DFT-HSE06 predicts that Al₂AgLiSe₄ in #82 has a lattice constant a of 5.944 Å, a lattice constant c of 10.87 Å, a density of 4.192 g/cm³ and a mean distance to the nearest neighbour of 2.452 Å. LDA (VWN)+U gives FeLuBa₂O₆ in #225 (remark: not the ground state) a theoretical band gap of 0.58 eV. DFT-PBEsol predicts that Cs2LiTlCl6 in Fm-3m (+1% biaxial strain in the (001) plane) (remark: without LO-TO splitting) has a top optical phonon of 258 cm⁻¹. DFT-PBEsol predicts that AgSnP in R3m has a hole mass (harmonic mean over directions) of 0.294 m_e, a shear modulus (Hill average) of 17.46 GPa, a Young's modulus (Hill average) of 46.97 GPa, an elastic constant C11 of 72.21 GPa and an elastic constant C12 of 20.61 GPa. DFT-r2SCAN gives ZnIrTiMg in #216 a lattice constant a of 6.228 Å, a density of 9.068 g/cm³ and a mean distance to the nearest neighbour of 2.697 Å. DFT-r2SCAN predicts that TeO3 in R-3c has a bulk modulus of 115 GPa. DFT-r2SCAN gives Sn₆SiO₈ in #216 (remark: without LO-TO splitting) a top optical phonon of 832 cm⁻¹. DFT-r2SCAN gives Ti2Ni3 in C2/m a volume of 12.5 Å³ per atom. MACE-MPA-0 (machine-learned potential) gives γ′-Ni3Al in Pm-3m (+1.6% biaxial strain in the (001) plane, other dimensions held) (remark: without LO-TO splitting) a top optical phonon of 283 cm⁻¹. MACE-MPA-0 (machine-learned potential) predicts that K2LiNbO4 in I-4 (remark: doubtful: it relaxed to a cell whose proportions differ from the given one's by over 8%; without LO-TO splitting) has a top optical phonon of 765 cm⁻¹. DFT-r2SCAN gives tetragonal WBaO₄ ((001) plane strained biaxially by -1%) an energy relative to the unstrained cell of 1.200 meV/atom and a mean in-plane stress, positive in tension of -1.154 GPa. DFT-r2SCAN predicts that ZnGaPdLa in #160 has an energy of formation of -0.65 eV per atom. rev-vdW-DF2 predicts that Ni₂Y₂Si in #71 has a theoretical band gap of 0.00 eV. DFT-PBEsol gives RhLiS₂ in #164 a hole mass (harmonic mean over directions) of 1.146 m_e, a shear modulus (Hill average) of 41.07 GPa, a Young's modulus (Hill average) of 104.3 GPa, an elastic constant C11 of 176.4 GPa and an elastic constant C12 of 62.66 GPa. DFT-r2SCAN gives TiHf₂N in #194 a lowest optical phonon at the zone centre (negative if imaginary) of 42.27 cm⁻¹. DFT-HSE06 predicts that ordered In₀.₈Ga₀.₂N in #82 has a mean electron mass of 0.08 electron masses. DFT-r2SCAN predicts that Pd₂MgCa₂ in #71 ((001) plane strained biaxially by +1.6%) has a density of states within about 0.2 eV of the Fermi level of 0.404 states/eV per atom, an energy relative to the unstrained cell of 4.108 meV/atom and a mean in-plane stress, positive in tension of 1.774 GPa. MACE-MPA-0 (machine-learned potential) predicts that ordered Ru₂NiAl₀.₅In₂.₅ in #139 has a volume of 16.0 Å³ per atom. DFT-r2SCAN gives Nb₅Ti in #12 a volume of 17.9 Å³ per atom. PET-OMat-S (machine-learned potential) predicts that Ta3Ti3N4 in P4mm has an elastic constant C44 of 84.76 GPa, a Poisson's ratio (Hill average) of 0.308, a longitudinal speed of sound in a polycrystal of 6.057 km/s, a transverse speed of sound in a polycrystal of 3.193 km/s and an elastic Debye temperature of 464.4 K. LAK predicts that PtCu2Al in F-43m has an energy of formation of -0.49 eV per atom. BEEF-vdW predicts that HfAl₂N₂ in #166 (in the Sc₂HfN₂ lattice) has a lowest optical phonon at the zone centre (negative if imaginary) of 89.57 cm⁻¹. PET-OMAD-S (machine-learned potential) predicts that ZnMgNa₂STe₂ in #8 has a bulk modulus of 23 GPa. DFT-PBEsol predicts that Ba2SrSO6 in Fm-3m has an energy of formation of -2.30 eV per atom. r2SCAN+SOC predicts that Al₂CoY in #63 (+1.5% uniaxial strain parallel to [100]) has a theoretical band gap of 0.00 eV. DFT-HSE06 gives NiLaO₄ in #2 (-2% uniaxial strain parallel to [001]) a volume of 12.8 Å³ per atom. HISS gives Hf3TaC in Pm-3m a bulk modulus of 167 GPa. DFT-HSE06 gives Li₄CaP₂ in #166 a mean electron mass of 0.41 electron masses. BEEF-vdW predicts that Mo4Se5Te3 in P3m1 (remark: doubtful) has a hole mass (harmonic mean over directions) of 1.030 m_e. optB88-vdW predicts that Pb2TeBr2 in R-3m has an elastic constant C13 of 16.62 GPa, an elastic constant C33 of 26.07 GPa, an elastic constant C44 of 13.62 GPa and a Poisson's ratio (Hill average) of 0.286. BEEF-vdW predicts that Cu₂Ta in #191 has a volume of 14.1 Å³ per atom. OFR2 gives Zn₂PdY₃ in #164 an energy of formation of -0.54 eV per atom.